ωB97M-V/SMD//B3LYP-D4 run on HO2⁻-mediated Si–H bond oxidation of the Si model cluster Si(SiH3)3–H in water, 2 extra explicit H2O, [etchant] = 1 M, multistep oxidation pathway (remark: this method missed its lab check; probably too high, as this functional overestimates saddles with a long O-O bond) finished: electronic energy of the second transition state relative to the separated reactants (H-O forms, Si-H breaks, O-O breaks and H transfer) = 44.2 kJ/mol
ωB97M-V/SMD//B3LYP-D4 run on aqueous Si-Si bond cleavage of Si(OH)-Si by HF2⁻ plus NH4⁺, ten-atom silicon cage capped with H, corner site, as on the (111) face (cluster model), 3 additional explicit water molecules, 1 M preassociated etchant, associative pathway (remark: this method missed its lab check; no saddle was found, so a constrained structure stands in for it) finished: electronic energy of the second transition state relative to the separated reactants (Si-Si breaks and H transfer) = 8.2 kJ/mol
ωB97M-V/SMD//B3LYP-D4 run on the aqueous cleavage of the Ta-O bond of TaO(OH)2-OTaO(OH)2 (a cluster model of Ta2O5) by HF2⁻ with NH4⁺, 3 further explicit waters, etchant at 1 mol/L, its parts already together, a path on which the metal first binds the new group (remark: this method missed its lab check; the vibrations don't confirm a saddle; includes the metal's uptake of water; the metal may hold too few waters; forms with a further bridge, which can be much lower, were left out) finished: electronic energy of the second transition state relative to the separated reactants (Ta-F forms) = -173.1 kJ/mol
ωB97M-V/SMD//B3LYP-D4 run on Si–O bond cleavage by aqueous F⁻ in the low-k organosilicate cluster model Si(CH3)F2-OSiH3, 3 extra explicit H2O, [etchant] = 1 M, associative pathway (remark: this method missed its lab check; no saddle was found, so a constrained structure stands in for it) finished: electronic energy of the second transition state relative to the separated reactants (Si-O breaks) = 12.1 kJ/mol
ωB97M-V/SMD//B3LYP-D4 run on HF-induced splitting of VO(OH)2-OVO(OH)2 (V2O5 model cluster) at its V–O bond with H3O⁺ as co-reactant under aqueous conditions, pathway with the new ligand coordinating to the metal first, 3 additional explicit waters, preformed etchant complex at 1 mol/L (remark: this method missed its lab check; no saddle was found, so a constrained structure stands in for it; a structure keeps a stray imaginary mode; includes the metal's uptake of water; the metal may hold too few waters; forms with a further bridge, which can be much lower, were left out) finished: electronic energy of the second transition state relative to the separated reactants (V-O breaks) = -51.6 kJ/mol